Calculated properties

c-Si, Fe<sub>i</sub>–Al<sub>Si</sub> center, charge 0, spin 3/2, about Cs symmetry, nucleus: Si with 4 Si at 2.35 to 2.39 Å and 1 Fe at 2.80 Å, 2.8 Å from the atom with the most spin | HSE (remark: the isotropic part lacks core polarization) | principal ²⁹Si hyperfine value (smallest in size) -4.24 MHz | principal ²⁹Si hyperfine value (middle in size) -5.69 MHz | principal ²⁹Si hyperfine value (largest in size) -6.62 MHz